Relaxed structures from a DFT study of Mg on Si's site at the C core of the basal 90° Shockley partial in SiC (P63mc)

They can include metastable forms and reference structures, such as a clean host or a free molecule. Learned potentials proposed many of the starting structures, and made any amorphous part.

The defect in the dipole's cell (C448MgSi447, charge -1, net moment 1 μB), relaxed in r2SCAN:
896
Lattice="19.5304 -20.1947 -1.4829 17.7455 20.1947 1.5496 0 0 12.3107" pbc="T T T"
C 7.026 -2.951 -0.101
Si 5.314 -2.25 -0.091
C 19.103 -17.97 -0.031
Si 20.906 -17.348 -0.03
C 20.985 -15.45 -0.006
C 15.69 -15.426 -0.013
Si 17.465 -14.803 -0.006
Si 22.78 -14.826 0.001
C 17.5 -12.909 0.015
C 22.816 -12.916 0.026
Si 15.738 -12.278 0.015
Si 21.044 -12.286 0.023
Si 26.388 -12.304 0.049
C 10.429 -10.42 0.022
C 15.737 -10.399 0.033
C 21.052 -10.389 0.041
Si 13.964 -9.782 0.032
Si 19.273 -9.76 0.041
C 8.648 -7.957 0.004
C 13.942 -7.905 0.05
Si 10.421 -7.364 0.034
C 31.812 -5.314 0.028
Si 6.942 -4.836 -0.042
Si 28.179 -4.572 0.037
C 33.735 -2.81 -0.006
C 28.168 -2.598 0.002
Si 31.968 -2.149 -0.022
C 26.399 -10.385 0.054
Si 24.619 -9.742 0.051
C 19.25 -7.863 0.06
C 24.615 -7.824 0.066
C 29.973 -7.818 0.053
Si 15.696 -7.261 0.058
Si 21.021 -7.229 0.066
Si 26.399 -7.173 0.067
C 10.414 -5.521 0.054
C 15.645 -5.377 0.082
C 20.967 -5.337 0.087
C 26.383 -5.251 0.081
Si 12.136 -4.823 0.077
Si 17.391 -4.728 0.088
Si 22.736 -4.691 0.095
C 12.08 -2.936 0.122
C 17.277 -2.836 0.112
C 22.619 -2.797 0.125
Si 10.307 -2.424 0.134
Si 15.479 -2.219 0.12
Si 20.791 -2.186 0.118
Si 26.224 -2.074 0.133
C 15.252 -0.334 0.148
C 20.574 -0.303 0.137
Si 18.767 0.323 0.126
Si 13.417 0.278 0.185
Si 24.045 0.37 0.195
C 25.84 -0.219 0.301
C 9.808 -0.587 0.435
C 8.401 -0.624 1.25
C 29.62 -0.194 1.304
C 2.896 -0.318 1.442
Si 4.734 0.281 1.371
Si 31.411 0.386 1.426
C 4.942 2.188 1.441
Si 6.793 2.808 1.428
Si 18.247 -17.334 1.51
C 23.656 -15.464 1.539
C 18.329 -15.441 1.53
Si 14.834 -14.778 1.529
Si 20.113 -14.813 1.536
C 14.857 -12.896 1.55
Si 7.766 -7.351 1.535
C 7.78 -5.497 1.517
C 4.43 -2.896 1.461
C 30.998 -2.757 1.531
Si 7.892 -2.425 1.459
Si 2.712 -2.213 1.46
Si 34.67 -2.185 1.527
Si 29.208 -2.049 1.501
C 34.877 -0.291 1.491
Si 36.683 0.332 1.505
C 31.586 2.274 1.499
Si 33.362 2.881 1.513
Si 28.166 3.02 1.525
C 6.811 4.721 1.515
C 28.178 4.867 1.541
Si 29.948 5.449 1.539
Si 10.43 10.445 1.545
C 15.799 12.31 1.531
C 21.101 12.282 1.535
Si 17.585 12.932 1.528
Si 22.875 12.89 1.535
Si 12.242 12.978 1.529
C 17.644 14.823 1.508
C 22.913 14.765 1.512
Si 14.1 15.487 1.504
Si 19.437 15.452 1.503
C 19.553 17.347 1.474
Si 17.813 17.996 1.473
C 20.152 -12.912 1.558
C 25.485 -12.925 1.585
Si 13.092 -12.275 1.551
Si 18.385 -12.284 1.557
Si 23.711 -12.288 1.572
C 13.088 -10.41 1.567
C 18.389 -10.394 1.576
C 23.723 -10.381 1.586
Si 11.313 -9.811 1.564
Si 16.614 -9.766 1.576
Si 21.942 -9.752 1.585
Si 27.291 -9.74 1.596
C 11.303 -7.951 1.574
C 16.589 -7.877 1.594
C 21.927 -7.847 1.602
C 27.296 -7.811 1.603
Si 13.053 -7.301 1.589
Si 18.352 -7.243 1.601
Si 23.706 -7.206 1.608
Si 29.08 -7.166 1.591
C 13.019 -5.428 1.613
C 18.295 -5.355 1.623
C 23.664 -5.307 1.628
C 29.092 -5.231 1.578
Si 9.547 -4.933 1.597
Si 14.75 -4.753 1.624
Si 20.053 -4.713 1.63
Si 30.924 -4.657 1.564
Si 25.444 -4.642 1.631
C 10.502 2.097 1.639
C 15.936 2.202 1.645
C 21.247 2.229 1.645
C 26.429 2.389 1.638
Si 12.294 2.772 1.641
Si 17.697 2.837 1.637
Si 22.985 2.876 1.645
C 12.238 4.679 1.602
C 17.613 4.726 1.61
C 22.92 4.759 1.61
Si 8.626 5.306 1.559
Si 14.018 5.333 1.602
Si 19.377 5.364 1.606
Si 24.662 5.43 1.596
C 8.637 7.239 1.557
C 13.993 7.242 1.579
C 19.338 7.256 1.583
C 24.642 7.298 1.577
C 29.954 7.317 1.559
Si 12.206 7.873 1.57
Si 17.557 7.879 1.578
Si 22.868 7.893 1.579
Si 28.18 7.919 1.562
C 12.208 9.786 1.552
C 17.55 9.77 1.557
C 22.856 9.763 1.562
Si 15.776 10.408 1.551
Si 21.089 10.397 1.556
Si 26.397 10.377 1.565
C 9.57 -3.111 1.658
C 14.649 -2.861 1.654
C 19.933 -2.82 1.654
C 25.35 -2.743 1.669
Si 12.86 -2.264 1.67
Si 18.124 -2.201 1.652
Si 23.485 -2.155 1.668
C 12.553 -0.381 1.743
C 17.918 -0.316 1.666
C 23.217 -0.278 1.72
Si 16.101 0.309 1.675
Si 21.416 0.339 1.68
Si 10.67 0.198 1.872
Si 26.622 0.544 1.883
Si 7.458 0.235 2.734
Si 28.832 0.548 2.807
C 5.603 -0.361 2.891
C 19.102 -17.969 3.049
Si 20.904 -17.345 3.05
Si 6.932 -4.861 3.046
C 7.005 -2.994 2.999
Si 5.329 -2.256 2.977
C 32.235 -0.262 2.979
Si 2.058 0.321 2.974
Si 34.036 0.349 3.025
C 7.677 2.124 2.971
C 2.238 2.215 2.991
C 29.008 2.394 3.042
Si 4.061 2.827 2.979
Si 30.767 2.942 3.045
Si 5.928 5.354 3.042
C 14.975 14.842 3.047
C 20.287 14.801 3.047
Si 22.069 15.418 3.046
Si 16.78 15.466 3.043
C 16.894 17.363 3.018
C 15.689 -15.426 3.065
C 20.983 -15.449 3.073
Si 17.464 -14.803 3.071
Si 22.777 -14.826 3.079
C 17.5 -12.909 3.092
C 22.814 -12.917 3.105
Si 15.737 -12.278 3.092
Si 21.042 -12.286 3.101
Si 26.388 -12.305 3.127
C 10.429 -10.42 3.1
C 15.736 -10.399 3.11
C 21.052 -10.389 3.119
C 26.4 -10.386 3.132
Si 13.963 -9.782 3.109
Si 19.273 -9.76 3.119
Si 24.619 -9.743 3.129
C 8.648 -7.955 3.081
C 13.942 -7.904 3.126
C 19.25 -7.863 3.137
C 24.615 -7.825 3.144
C 29.973 -7.819 3.131
Si 10.421 -7.363 3.114
Si 15.696 -7.26 3.135
Si 21.022 -7.229 3.144
Si 26.399 -7.173 3.145
C 10.415 -5.517 3.137
C 31.812 -5.314 3.106
Si 28.179 -4.572 3.115
C 33.734 -2.81 3.072
C 28.168 -2.598 3.08
Si 31.967 -2.148 3.056
C 34.205 2.239 3.05
Si 9.536 2.698 3.133
C 9.526 4.636 3.117
C 14.935 4.71 3.147
C 25.545 4.83 3.136
C 30.812 4.815 3.073
Si 11.318 5.3 3.13
Si 16.707 5.353 3.144
Si 22.029 5.381 3.145
Si 27.3 5.465 3.091
C 11.311 7.227 3.109
C 16.671 7.252 3.12
C 21.995 7.266 3.121
C 27.294 7.324 3.099
Si 9.53 7.874 3.096
Si 14.884 7.874 3.114
Si 20.219 7.883 3.118
Si 25.519 7.91 3.112
C 9.538 9.798 3.085
C 14.882 9.774 3.094
C 20.207 9.765 3.098
C 25.511 9.769 3.105
Si 13.105 10.421 3.088
Si 18.438 10.403 3.092
Si 23.737 10.384 3.098
C 13.127 12.333 3.071
C 18.457 12.297 3.071
C 23.739 12.255 3.079
Si 14.92 12.946 3.067
Si 20.234 12.917 3.069
C 15.645 -5.377 3.158
C 20.968 -5.337 3.165
C 26.383 -5.251 3.159
Si 12.139 -4.823 3.157
Si 17.391 -4.728 3.165
Si 22.737 -4.691 3.173
C 12.087 -2.939 3.203
C 17.276 -2.835 3.188
C 22.62 -2.797 3.202
Si 10.323 -2.41 3.222
Si 15.478 -2.22 3.195
Si 20.792 -2.186 3.195
Si 26.224 -2.074 3.21
C 15.247 -0.335 3.219
C 20.575 -0.303 3.214
Si 18.768 0.323 3.203
C 13.241 2.171 3.191
C 18.604 2.215 3.18
C 23.865 2.26 3.19
Si 15.014 2.817 3.179
Si 20.354 2.851 3.178
Si 25.569 2.969 3.175
C 20.274 4.736 3.15
Si 13.412 0.277 3.26
Si 24.045 0.37 3.273
C 25.84 -0.219 3.379
C 9.898 -0.573 3.513
C 8.307 -0.554 4.146
C 29.62 -0.194 4.381
C 4.436 -2.878 4.532
Si 7.89 -2.387 4.515
Si 2.713 -2.214 4.534
C 2.924 -0.318 4.5
Si 4.753 0.294 4.454
Si 31.41 0.386 4.504
C 4.935 2.188 4.516
Si 6.774 2.779 4.517
C 17.992 19.892 4.533
Si 18.246 -17.333 4.589
C 23.657 -15.468 4.616
C 18.328 -15.441 4.608
Si 14.834 -14.778 4.607
Si 20.112 -14.812 4.614
C 14.857 -12.896 4.628
C 20.151 -12.912 4.636
Si 13.092 -12.275 4.628
Si 18.384 -12.284 4.635
Si 23.712 -12.292 4.648
C 13.089 -10.41 4.644
Si 11.313 -9.811 4.642
Si 7.768 -7.353 4.615
C 7.781 -5.5 4.598
Si 30.924 -4.657 4.642
C 30.997 -2.756 4.608
Si 34.669 -2.185 4.606
Si 29.208 -2.049 4.579
C 34.874 -0.291 4.571
Si 36.679 0.333 4.586
C 31.586 2.274 4.577
Si 33.361 2.881 4.591
Si 28.166 3.019 4.603
C 6.817 4.689 4.576
C 28.178 4.867 4.618
Si 8.625 5.292 4.639
Si 29.948 5.449 4.617
C 8.636 7.228 4.633
C 29.954 7.317 4.636
Si 12.203 7.867 4.647
Si 28.179 7.919 4.64
C 12.207 9.782 4.629
C 17.55 9.77 4.635
C 22.856 9.763 4.64
Si 10.43 10.444 4.623
Si 15.776 10.408 4.629
Si 21.088 10.395 4.634
Si 26.397 10.378 4.642
C 15.8 12.31 4.609
C 21.099 12.279 4.613
Si 17.585 12.932 4.606
Si 22.871 12.883 4.614
Si 12.242 12.978 4.607
C 17.643 14.823 4.586
C 22.907 14.754 4.592
Si 14.1 15.487 4.582
Si 19.435 15.451 4.581
C 19.549 17.346 4.555
Si 17.809 17.996 4.553
C 25.488 -12.937 4.657
C 18.389 -10.394 4.653
C 23.725 -10.384 4.663
Si 16.614 -9.766 4.653
Si 21.942 -9.753 4.662
Si 27.292 -9.74 4.674
C 11.304 -7.951 4.652
C 16.589 -7.877 4.671
C 21.928 -7.848 4.68
C 27.296 -7.811 4.68
Si 13.055 -7.302 4.667
Si 18.352 -7.243 4.678
Si 23.706 -7.207 4.685
Si 29.08 -7.166 4.668
C 13.022 -5.429 4.691
C 18.295 -5.356 4.7
C 23.664 -5.307 4.705
C 29.092 -5.231 4.655
Si 9.542 -4.919 4.674
Si 14.753 -4.754 4.702
Si 20.053 -4.713 4.707
Si 25.444 -4.642 4.709
C 9.559 -3.088 4.733
C 14.655 -2.862 4.732
C 19.934 -2.82 4.73
C 25.35 -2.743 4.746
Si 12.869 -2.263 4.75
Si 18.125 -2.202 4.728
Si 23.485 -2.155 4.746
C 17.918 -0.317 4.741
C 10.508 2.088 4.719
C 15.936 2.201 4.722
C 21.247 2.229 4.722
C 26.429 2.389 4.716
Si 12.299 2.769 4.719
Si 17.698 2.836 4.714
Si 22.985 2.876 4.722
C 12.236 4.675 4.679
C 17.614 4.725 4.687
C 22.92 4.759 4.688
Si 14.018 5.332 4.679
Si 19.377 5.364 4.684
Si 24.662 5.43 4.673
C 13.991 7.241 4.656
C 19.339 7.257 4.661
C 24.642 7.298 4.655
Si 17.558 7.879 4.656
Si 22.868 7.893 4.657
C 12.579 -0.38 4.828
C 23.217 -0.278 4.798
Si 16.102 0.308 4.75
Si 21.416 0.338 4.758
Si 10.705 0.185 4.953
Si 26.622 0.544 4.961
Si 7.487 0.216 5.802
Si 28.832 0.548 5.885
C 5.617 -0.358 5.964
Si 2.076 0.32 6.048
C 7.681 2.115 6.044
C 19.103 -17.969 6.125
Si 20.906 -17.346 6.129
C 15.689 -15.425 6.142
C 20.984 -15.45 6.15
Si 17.464 -14.803 6.15
Si 6.937 -4.849 6.122
C 7.017 -2.978 6.07
Si 5.337 -2.253 6.057
Si 31.967 -2.149 6.134
C 32.234 -0.262 6.057
Si 34.033 0.349 6.103
C 2.241 2.214 6.068
C 34.204 2.24 6.128
C 29.008 2.394 6.12
Si 4.059 2.825 6.065
Si 30.767 2.942 6.123
Si 5.931 5.338 6.117
C 13.127 12.332 6.148
C 18.457 12.298 6.149
Si 14.92 12.946 6.144
Si 20.235 12.918 6.147
C 14.975 14.842 6.125
C 20.289 14.805 6.125
Si 22.072 15.422 6.121
Si 16.779 15.466 6.121
C 16.892 17.363 6.097
Si 22.779 -14.828 6.159
C 17.5 -12.909 6.17
C 22.814 -12.919 6.181
Si 15.738 -12.278 6.17
Si 21.043 -12.287 6.179
Si 26.388 -12.307 6.202
C 10.429 -10.421 6.178
C 15.737 -10.399 6.188
C 21.052 -10.389 6.197
C 26.4 -10.387 6.208
Si 13.964 -9.783 6.186
Si 19.273 -9.76 6.196
Si 24.619 -9.743 6.206
C 8.65 -7.957 6.159
C 13.944 -7.906 6.202
C 19.25 -7.863 6.215
C 24.615 -7.825 6.221
C 29.973 -7.819 6.208
Si 10.421 -7.359 6.189
Si 15.697 -7.261 6.213
Si 21.022 -7.229 6.221
Si 26.399 -7.173 6.223
C 10.414 -5.512 6.211
C 15.647 -5.379 6.235
C 20.967 -5.337 6.242
C 26.382 -5.252 6.237
C 31.812 -5.314 6.184
Si 12.141 -4.824 6.234
Si 17.393 -4.729 6.242
Si 28.179 -4.572 6.192
C 33.733 -2.811 6.15
C 28.168 -2.599 6.157
Si 9.543 2.69 6.214
C 9.527 4.63 6.196
C 14.935 4.71 6.224
C 20.274 4.736 6.228
C 25.544 4.83 6.213
C 30.812 4.815 6.15
Si 11.318 5.297 6.209
Si 16.707 5.352 6.221
Si 22.029 5.38 6.222
Si 27.3 5.464 6.168
C 11.31 7.224 6.188
C 16.671 7.251 6.198
C 21.995 7.265 6.199
C 27.294 7.323 6.177
Si 9.53 7.87 6.173
Si 14.883 7.873 6.192
Si 20.219 7.882 6.196
Si 25.519 7.91 6.189
C 9.538 9.795 6.162
C 14.882 9.773 6.171
C 20.207 9.765 6.176
C 25.511 9.769 6.182
Si 13.105 10.419 6.165
Si 18.438 10.403 6.17
Si 23.738 10.383 6.177
C 23.74 12.254 6.158
Si 22.736 -4.691 6.25
C 12.09 -2.941 6.278
C 17.281 -2.836 6.265
C 22.619 -2.797 6.28
Si 10.325 -2.408 6.298
Si 15.486 -2.22 6.272
Si 20.791 -2.187 6.273
Si 26.224 -2.074 6.288
C 15.261 -0.336 6.298
C 20.574 -0.303 6.292
Si 13.434 0.275 6.34
Si 18.766 0.322 6.28
C 13.245 2.169 6.269
C 18.603 2.214 6.258
C 23.865 2.26 6.268
Si 15.015 2.817 6.257
Si 20.354 2.85 6.256
Si 25.568 2.969 6.253
Si 24.045 0.37 6.35
C 25.839 -0.219 6.456
C 9.914 -0.573 6.57
C 8.331 -0.551 7.2
C 29.619 -0.194 7.459
Si 4.773 0.29 7.545
C 4.438 -2.877 7.607
Si 7.897 -2.377 7.6
Si 2.716 -2.214 7.612
C 2.935 -0.319 7.577
C 34.876 -0.291 7.646
Si 31.41 0.386 7.582
C 4.941 2.184 7.596
Si 6.78 2.771 7.604
C 19.553 17.348 7.63
Si 17.811 17.996 7.63
C 18.005 19.892 7.606
Si 18.247 -17.334 7.666
C 23.659 -15.469 7.693
C 18.329 -15.441 7.685
Si 14.834 -14.778 7.685
Si 20.113 -14.813 7.692
C 14.857 -12.896 7.705
C 20.152 -12.912 7.713
C 25.486 -12.929 7.73
Si 13.092 -12.275 7.706
Si 18.385 -12.284 7.713
Si 23.712 -12.29 7.725
C 13.089 -10.41 7.722
C 18.389 -10.394 7.731
C 23.724 -10.382 7.741
Si 11.313 -9.811 7.719
Si 16.614 -9.767 7.731
Si 21.942 -9.752 7.74
C 11.304 -7.951 7.728
C 16.589 -7.877 7.749
Si 7.768 -7.353 7.691
Si 13.056 -7.304 7.742
Si 29.08 -7.166 7.746
C 7.782 -5.501 7.672
C 29.092 -5.231 7.733
Si 30.924 -4.657 7.72
C 30.997 -2.757 7.686
Si 34.669 -2.184 7.682
Si 29.208 -2.049 7.656
Si 36.682 0.333 7.66
C 31.586 2.275 7.655
Si 33.361 2.881 7.669
Si 28.166 3.019 7.681
C 6.819 4.686 7.652
C 28.178 4.867 7.696
Si 8.625 5.29 7.718
Si 29.948 5.449 7.694
C 8.636 7.227 7.711
C 13.991 7.24 7.733
C 19.338 7.256 7.738
C 24.642 7.298 7.732
C 29.954 7.317 7.714
Si 12.203 7.866 7.725
Si 17.557 7.879 7.733
Si 22.868 7.892 7.734
Si 28.18 7.918 7.717
C 12.207 9.782 7.706
C 17.55 9.77 7.712
C 22.856 9.762 7.718
Si 10.43 10.443 7.699
Si 15.776 10.408 7.706
Si 21.089 10.396 7.712
Si 26.398 10.377 7.72
C 15.8 12.31 7.686
C 21.1 12.281 7.69
Si 17.585 12.932 7.684
Si 22.873 12.887 7.691
Si 12.242 12.978 7.684
C 17.644 14.824 7.663
C 22.91 14.761 7.668
Si 14.099 15.487 7.66
Si 19.436 15.452 7.659
Si 27.292 -9.741 7.751
C 21.927 -7.847 7.757
C 27.296 -7.812 7.758
Si 18.352 -7.243 7.757
Si 23.706 -7.207 7.763
C 13.025 -5.435 7.765
C 18.295 -5.356 7.778
C 23.664 -5.307 7.783
Si 9.543 -4.918 7.75
Si 14.755 -4.756 7.778
Si 20.053 -4.713 7.785
Si 25.444 -4.643 7.787
C 9.565 -3.089 7.809
C 14.663 -2.865 7.807
C 19.934 -2.821 7.809
C 25.35 -2.743 7.824
Si 12.88 -2.269 7.824
Si 18.125 -2.202 7.808
Si 23.485 -2.155 7.824
C 17.919 -0.317 7.821
Si 16.104 0.307 7.832
Si 21.415 0.338 7.835
C 10.512 2.077 7.797
C 15.936 2.201 7.801
C 21.247 2.229 7.8
C 26.429 2.389 7.794
Si 12.298 2.766 7.797
Si 17.697 2.836 7.793
Si 22.985 2.876 7.8
C 12.236 4.673 7.757
C 17.613 4.725 7.765
C 22.92 4.759 7.765
Si 14.017 5.331 7.757
Si 19.377 5.364 7.762
Si 24.662 5.429 7.751
C 12.599 -0.386 7.899
C 23.216 -0.278 7.875
Si 10.736 0.163 8.015
Si 26.622 0.544 8.039
Si 7.532 0.204 8.881
Si 28.831 0.548 8.962
C 7.005 -3.001 9.137
Si 5.34 -2.259 9.139
C 5.64 -0.365 9.057
C 32.235 -0.262 9.134
Si 2.071 0.32 9.121
C 7.688 2.115 9.129
C 2.245 2.214 9.145
C 19.104 -17.97 9.202
Si 20.908 -17.348 9.205
C 20.986 -15.451 9.227
C 15.689 -15.426 9.22
Si 17.465 -14.803 9.227
Si 22.781 -14.827 9.236
C 17.5 -12.909 9.248
Si 15.738 -12.278 9.248
C 8.649 -7.956 9.237
Si 6.932 -4.858 9.195
C 33.734 -2.81 9.227
C 28.168 -2.599 9.235
Si 31.968 -2.148 9.211
Si 34.036 0.349 9.18
C 34.205 2.239 9.206
C 29.008 2.394 9.198
Si 4.07 2.82 9.151
Si 30.767 2.942 9.201
C 30.812 4.815 9.228
Si 5.931 5.347 9.191
Si 27.3 5.464 9.246
Si 9.531 7.872 9.25
C 9.538 9.797 9.238
C 14.882 9.774 9.248
Si 13.105 10.42 9.242
Si 18.438 10.403 9.248
C 13.127 12.332 9.225
C 18.457 12.298 9.226
C 23.74 12.254 9.234
Si 14.92 12.946 9.222
Si 20.235 12.918 9.225
C 14.975 14.842 9.202
C 20.289 14.805 9.202
Si 22.073 15.422 9.199
Si 16.779 15.466 9.198
C 16.893 17.363 9.173
C 22.816 -12.917 9.258
Si 21.044 -12.286 9.256
Si 26.389 -12.306 9.279
C 10.429 -10.42 9.255
C 15.737 -10.399 9.265
C 21.052 -10.389 9.274
C 26.399 -10.386 9.286
Si 13.964 -9.782 9.265
Si 19.273 -9.76 9.274
Si 24.619 -9.742 9.284
C 13.943 -7.905 9.282
C 19.25 -7.863 9.293
C 24.615 -7.825 9.299
C 29.973 -7.818 9.285
Si 10.422 -7.362 9.265
Si 15.696 -7.261 9.291
Si 21.021 -7.229 9.299
Si 26.399 -7.173 9.3
C 10.419 -5.517 9.285
C 15.646 -5.378 9.315
C 20.967 -5.337 9.32
C 26.382 -5.251 9.314
C 31.812 -5.314 9.261
Si 12.149 -4.832 9.31
Si 17.392 -4.728 9.321
Si 22.736 -4.691 9.328
Si 28.179 -4.572 9.27
C 17.279 -2.836 9.345
C 13.241 2.169 9.349
C 18.603 2.214 9.336
C 23.865 2.26 9.345
Si 9.539 2.69 9.29
Si 15.013 2.816 9.335
Si 20.354 2.85 9.334
Si 25.568 2.969 9.33
C 9.528 4.633 9.273
C 14.934 4.709 9.301
C 20.274 4.736 9.305
C 25.544 4.83 9.291
Si 11.317 5.298 9.287
Si 16.707 5.352 9.298
Si 22.029 5.38 9.3
C 11.311 7.226 9.266
C 16.671 7.251 9.275
C 21.995 7.265 9.277
C 27.294 7.323 9.254
Si 14.884 7.873 9.269
Si 20.218 7.882 9.274
Si 25.519 7.91 9.267
C 20.207 9.765 9.253
C 25.511 9.769 9.26
Si 23.738 10.383 9.253
C 12.115 -2.96 9.351
C 22.619 -2.797 9.358
Si 10.361 -2.43 9.364
Si 15.482 -2.221 9.353
Si 20.791 -2.187 9.351
Si 26.224 -2.074 9.366
C 15.255 -0.336 9.38
C 20.574 -0.303 9.37
Si 13.422 0.275 9.424
Si 18.766 0.322 9.359
Si 24.045 0.37 9.428
C 25.839 -0.219 9.534
C 9.988 -0.616 9.606
C 8.468 -0.651 10.123
C 29.62 -0.194 10.537
Si 7.928 -2.365 10.625
C 2.914 -0.32 10.642
Si 4.766 0.275 10.643
Si 18.248 -17.335 10.743
C 7.782 -5.5 10.749
C 4.434 -2.893 10.68
Si 2.717 -2.214 10.687
Si 29.208 -2.049 10.734
C 34.877 -0.291 10.724
Si 36.684 0.332 10.737
Si 31.411 0.386 10.659
C 4.953 2.181 10.682
C 31.586 2.274 10.732
Si 6.805 2.795 10.71
Si 33.361 2.881 10.746
C 6.815 4.714 10.719
C 17.644 14.823 10.74
C 22.907 14.751 10.744
Si 14.1 15.487 10.737
Si 19.436 15.452 10.736
C 19.552 17.347 10.705
Si 17.812 17.996 10.706
C 18 19.892 10.678
C 23.66 -15.466 10.77
C 18.329 -15.442 10.763
Si 14.834 -14.779 10.762
Si 20.114 -14.814 10.769
C 14.857 -12.896 10.783
C 20.152 -12.912 10.791
C 25.488 -12.928 10.812
Si 13.092 -12.275 10.784
Si 18.385 -12.284 10.79
Si 23.713 -12.29 10.803
C 13.089 -10.41 10.8
C 18.389 -10.394 10.809
C 23.724 -10.382 10.818
Si 11.313 -9.811 10.796
Si 16.614 -9.767 10.809
Si 21.942 -9.752 10.818
Si 27.291 -9.74 10.829
C 11.303 -7.952 10.806
C 16.589 -7.877 10.828
C 21.927 -7.847 10.835
C 27.296 -7.811 10.836
Si 7.767 -7.351 10.77
Si 13.055 -7.304 10.823
Si 18.351 -7.243 10.835
Si 23.706 -7.206 10.841
Si 29.08 -7.166 10.824
C 13.023 -5.433 10.85
C 29.092 -5.231 10.811
Si 9.546 -4.926 10.824
Si 30.924 -4.657 10.797
C 30.998 -2.757 10.764
Si 34.67 -2.185 10.76
Si 28.165 3.02 10.758
C 12.237 4.676 10.835
C 17.613 4.725 10.843
C 22.92 4.759 10.843
C 28.178 4.867 10.774
Si 8.628 5.302 10.796
Si 14.017 5.331 10.834
Si 19.377 5.364 10.839
Si 24.662 5.429 10.829
Si 29.948 5.449 10.772
C 8.638 7.237 10.787
C 13.993 7.241 10.81
C 19.339 7.256 10.816
C 24.642 7.298 10.81
C 29.954 7.317 10.792
Si 12.206 7.872 10.801
Si 17.557 7.879 10.811
Si 22.868 7.893 10.812
Si 28.18 7.919 10.795
C 12.208 9.786 10.782
C 17.55 9.77 10.79
C 22.856 9.763 10.795
Si 10.43 10.445 10.777
Si 15.776 10.408 10.784
Si 21.088 10.395 10.789
Si 26.397 10.378 10.798
C 15.8 12.31 10.764
C 21.098 12.278 10.768
Si 17.585 12.932 10.762
Si 22.871 12.883 10.768
Si 12.242 12.978 10.762
C 18.295 -5.356 10.856
C 23.664 -5.307 10.861
Si 14.752 -4.754 10.858
Si 20.053 -4.713 10.863
Si 25.444 -4.642 10.864
C 9.58 -3.106 10.874
C 14.655 -2.862 10.89
C 19.933 -2.82 10.887
C 25.35 -2.743 10.902
Si 12.868 -2.263 10.904
Si 18.124 -2.202 10.886
Si 23.485 -2.155 10.902
C 17.918 -0.317 10.9
Si 16.102 0.308 10.911
Si 21.416 0.338 10.913
C 10.495 2.09 10.878
C 15.935 2.201 10.879
C 21.247 2.229 10.878
C 26.429 2.389 10.871
Si 12.291 2.766 10.876
Si 17.697 2.836 10.87
Si 22.985 2.876 10.878
C 12.573 -0.38 10.991
C 23.217 -0.278 10.953
Si 10.667 0.188 11.082
Si 26.622 0.544 11.116
Mg 7.518 0.25 11.849
Si 28.832 0.548 12.04
C 5.467 -0.424 12.169
C 32.236 -0.262 12.212
Si 2.074 0.315 12.202
C 2.243 2.211 12.222
C 7.721 2.306 12.237
Si 4.067 2.822 12.221
Si 34.036 0.349 12.257
C 34.205 2.239 12.283
C 29.008 2.394 12.276
Si 30.767 2.942 12.278
C 30.812 4.815 12.306
Si 5.934 5.347 12.272
Si 27.3 5.464 12.324
C 11.319 7.24 12.343
C 27.294 7.324 12.332
Si 9.533 7.875 12.328
Si 14.884 7.873 12.347
Si 25.519 7.91 12.345
C 9.538 9.8 12.317
C 14.882 9.774 12.326
C 20.207 9.765 12.332
C 25.511 9.769 12.338
Si 13.105 10.421 12.32
Si 18.437 10.403 12.326
Si 23.737 10.384 12.332
C 13.127 12.333 12.304
C 18.457 12.297 12.304
C 23.74 12.255 12.312
Si 14.92 12.946 12.3
Si 20.234 12.917 12.302
C 14.976 14.842 12.28
C 20.288 14.802 12.28
Si 22.071 15.419 12.272
Si 16.78 15.466 12.276
C 16.894 17.363 12.25
C 13.24 2.171 12.426
C 18.603 2.215 12.413
C 23.865 2.26 12.423
Si 9.519 2.743 12.368
Si 15.012 2.817 12.412
Si 20.354 2.851 12.411
Si 25.569 2.969 12.408
C 9.553 4.677 12.352
C 14.934 4.711 12.38
C 20.274 4.736 12.383
C 25.544 4.83 12.369
Si 11.326 5.318 12.364
Si 16.707 5.353 12.376
Si 22.029 5.381 12.378
C 16.671 7.252 12.353
C 21.995 7.265 12.354
Si 20.219 7.882 12.352
C 18.001 19.891 13.759
